Simulation summary

With HISS, we obtain for Ti2SSeTe2 (space group No. 160) a calculated E_gap of 1.02 eV. With HSE06, we obtain for Tl2YBiS4 (space group No. 74) (remark: doubtful: it includes the strain energy of another functional's geometry) a ΔE relative to the P2/m ordered structure (46% unlike pairs) of 156.1 meV atom⁻¹. Calculations on MgLu2SiO6 (space group No. 148) with r²SCAN yield a mass density of 8.206 g/cm^3, an avg. NN distance r_NN of 1.891 Å, an a-axis length of 5.284 Å, a lattice constant c of 12.51 Å and a mean distance d_avg of the 3 nearest atoms from the Lu site of 2.196 Å. With r²SCAN, we obtain for CdZnTe2 (space group Pna21) (-2.4% uniaxial strain along [001]) a reciprocal of the direction-averaged inverse hole effective mass of 0.243 mₑ, an E(ε) − E(0) of 4.295 meV atom⁻¹ and a tension-positive uniaxial stress of -1.722 GPa.